| crystal | system | method | remark | minimum C–Ti interatomic distance [Å] |
|---|---|---|---|---|
| C substituted for one Ti atom 2.2 Å below the TiN(100) surface | structural relaxation displaces carbon from the site | rev-vdW-DF2 | metastable, as a structure with a displaced host atom lies over 1 eV lower | 2.35 |